First-principles data

B2 GaCo (#221), -4.5% biaxial strain parallel to (001), zero out-of-plane strain by PET-MAD-S 1.6 (machine-learned potential) => E_strain 64.10 meV per atom, mean in-plane normal stress in the tension-positive convention -22.36 GPa
3C-silicon carbide (#216), biaxial ε_∥ = +2%, (001) plane by PBE+D3(BJ) => E_strain 10.69 meV per atom, mean in-plane normal stress in the tension-positive convention 8.095 GPa
hexagonal La2O3 (P-3m1), -3% biaxial strain in the (0001) plane by PET-OMAD-S (machine-learned potential) (remark: doubtful: it relaxed to a cell whose proportions differ from the given one's by over 8%) => E_strain 10.92 meV per atom, mean in-plane normal stress in the tension-positive convention -4.009 GPa
GeZrO4 (#65), uniaxially strained by +2% along [010] by WC => E_strain 6.038 meV per atom, uniaxial normal stress (compression negative) 8.460 GPa
β-germanium nitride, biaxial ε_∥ = -1.2%, (0001) plane by WC => E_strain 4.241 meV per atom, mean in-plane normal stress in the tension-positive convention -4.524 GPa
tantalum pentoxide (Ta2O5) (#65), uniaxially strained by +3% along [001] by RPBE => E_strain 24.24 meV per atom, uniaxial normal stress (compression negative) 17.55 GPa
Fe6LuGe3Si3 (#187), uniaxially strained by +2.4% along [0001] by SevenNet-l3i5 (machine-learned potential) => E_strain 7.741 meV per atom, uniaxial normal stress (compression negative) 7.698 GPa
ordered Zr0.25Ti0.75O2 (#21), biaxial ε_∥ = -2.4%, (100) plane by PET-OMat-S (machine-learned potential) => E_strain 8.996 meV per atom, mean in-plane normal stress in the tension-positive convention -4.876 GPa
RhFe3N (#221), biaxial ε_∥ = -1.6%, (111) plane by MACE-MPA-0 (machine-learned potential) => E_strain 5.412 meV per atom, mean in-plane normal stress in the tension-positive convention -4.872 GPa
In2Ga5AlN8 (Cm), +4.5% biaxial strain in the (100) plane by PET-OMat-S+D3(BJ) (machine-learned potential) => E_strain 49.67 meV per atom, mean in-plane normal stress in the tension-positive convention 13.28 GPa
Ga2SeS (P63mc), -1.5% biaxial strain in the (0001) plane by PET-MAD-S 1.6+D3(BJ) (machine-learned potential) => E_strain 4.539 meV per atom, mean in-plane normal stress in the tension-positive convention -2.185 GPa
ordered Cd0.8Zn0.2Se0.2S0.8 (#8), uniaxially strained by -2.4% along [010] by DFT (PBEsol) => E_strain 2.568 meV per atom, uniaxial normal stress (compression negative) -1.356 GPa
cesium hydrogen sulfate (CsHSO4) (#14), -2.4% strain along [100], no Poisson relaxation by DFT (PBEsol) => E_strain 0.968 meV per atom, uniaxial normal stress (compression negative) -0.701 GPa
AlB3N4 (#215), +4.5% strain along [111], no Poisson relaxation by GFN1-xTB (tight binding) => E_strain 23.37 meV per atom, uniaxial normal stress (compression negative) 21.70 GPa
PtSn2S5Se (#8), biaxial ε_∥ = +2%, (100) plane by SevenNet-0+D3(BJ) (machine-learned potential) => E_strain 3.500 meV per atom, mean in-plane normal stress in the tension-positive convention 1.255 GPa
ordered Ge0.25Si0.75 (#10), uniaxially strained by +0.5% along [100] by DFT (PBE) => E_strain 0.303 meV per atom, uniaxial normal stress (compression negative) 0.910 GPa